Ca2CuAg (Amm2, orthorhombic)
functional: r2SCAN meta-GGA
G-modulus: 18 GPa
E: 46 GPa

(102) ZnInAlSe4 surface (I-4, tetragonal)
functional: r²SCAN+rVV10
γ_surf: 0.69 J/m^2

CaZnOS (P63mc)
functional: r²SCAN+rVV10
mean atomic volume: 17.1 A^3/atom

(100) BaCu4S4 surface (I4/m, tetragonal)
functional: r2SCAN meta-GGA
work function φ: 3.84 eV

(100) Cu8In7RhSe8S8 surface (C2, monoclinic)
functional: r2SCAN meta-GGA
γ_surf: 0.48 J/m^2

La3Ni2Zn (P21/c)
functional: r2SCAN meta-GGA
mean atomic volume: 23.1 A^3/atom

SrAu5Cd (I-4m2, tetragonal)
functional: r2SCAN meta-GGA
bulk modulus K: 98 GPa

Cd(NO3)(OH)·H2O (Pbca)
functional: r²SCAN+rVV10
magnetization M: 0.00 Bohr magnetons per atom

tetragonal Ruddlesden-Popper Sr3Hf2O7 (I4/mmm, tetragonal)
functional: derived from a search for surface states (r²SCAN)
semilocal E_g(surface)/E_g(bulk): 90 %

rhombohedral B13C2
functional: r2SCAN meta-GGA
volumetric mass density: 2.46 g/cm3
energy above the convex hull of competing phases: -7 meV per atom
cohesion energy: 6.47 eV/atom
density of states at the Fermi level: 0.22 per eV per atom
measured: B6.5C (alloy, R-3m): density 2.44 g/cm³ (X-ray)

silver diphosphide (AgP2) (P21/c, monoclinic)
functional: the study of doping limits (r²SCAN, against HSE06's band edges)
n-type Fermi-level limit below E_C: 0.41 eV
p-type pinning energy relative to the VBM: -1.22 eV
minimum of the electron and hole doping limits: -1.22 eV

Sc(SH)S (Cmc21), (010) surface
functional: r²SCAN+rVV10
E_vac − E_VBM: 6.30 eV

Sb4Te2Se (R-3m, rhombohedral), neutral vacant Se site
functional: r²SCAN+rVV10
vacancy-induced Δμ_tot: 0.00 μ_B

spinel CdRh2O4, interstitial He
functional: r2SCAN meta-GGA
single-atom helium binding energy in the host: -1.06 eV
volume change on inserting one He atom: 2.3 Å^3

Ti4WIr3 (I4/mmm, tetragonal)
functional: r2SCAN meta-GGA
magnetization M: 0.00 Bohr magnetons per atom

Hf5Ge3 (P63/mcm, hexagonal)
functional: r²SCAN+rVV10
crystal elongation from the Wulff construction: 1
particle flatness (Wulff model): 1.1
largest {hkl} Wulff area fraction: 32 %
area-weighted mean surface energy from the Wulff construction: 2.178 J/m^2
formation energy at a particle size of 5 nm: -0.447 eV/atom
particle sphericity from the Wulff construction: 0.96

La6Ir3Pt (R3, rhombohedral), neutral vacant Ir site, Ir-rich regime
functional: r2SCAN meta-GGA
defect formation energy: 1.69 eV

SmYCo4 (F-43m, cubic)
functional: r2SCAN meta-GGA
mean atomic volume: 15.6 A^3/atom

Bi24ZrSb7Te48 (Cm, monoclinic)
functional: r²SCAN+rVV10
volumetric mass density: 7.13 g/cm3
energy above the convex hull of competing phases: 59 meV per atom
cohesion energy: 2.80 eV/atom
density of states at the Fermi level: 0.00 per eV per atom

Ti2SnO6 (P-31m)
functional: HSE06 with spin-orbit coupling where it matters
m_e*: 0.82 m₀

Pd7Se2 (P21/c, monoclinic)
functional: DFT (PBEsol)
volumetric mass density: 10.88 g/cm3
energy above the convex hull of competing phases: 10 meV per atom
density of states at the Fermi level: 0.48 per eV per atom

(10-14) Sb4Te2S surface (R-3m, rhombohedral)
functional: the study of adsorption in HSE06+D4 (starting from r²SCAN+rVV10's structures)
HSE06-D4 adsorption energy of CO: -0.15 eV

(010) ZrMoMn surface (Imma, orthorhombic)
functional: r2SCAN meta-GGA
γ_surf: 2.31 J/m^2

LiGaGe (P63mc, hexagonal)
functional: r2SCAN meta-GGA
G-modulus: 47 GPa
E: 113 GPa